{"compound": "YPd3O6", "space_group": "No. 65", "method": "DFT (r2SCAN)", "states at the Fermi level per eV per atom of its element (Y 4d)": 0.044, "states at the Fermi level per eV per atom of its element (Pd 4d)": 0.28, "states at the Fermi level per eV per atom of its element (O 2p)": 0.10}